DFT results

According to RPBE//rev-vdW-DF2, the step in which adsorbed MoCl$_{4}$ and adsorbed H react to give adsorbed MoCl$_{3}$ and adsorbed HCl on Mo(110) (remark: this method puts whole depositions too far uphill) has a reaction energy at infinite separation of the adsorbed species of 2.29 eV.

According to optB88-vdW//rev-vdW-DF2, the bond scission of adsorbed CH$_{3}$CH$_{2}$CH$_{2}$ that gives CH$_{3}$CHCH$_{2}$* and H* on ruthenium (10$\bar{1}$1) (remark: not checked against measurements) has a reaction energy at infinite separation of the adsorbed species of -0.46 eV.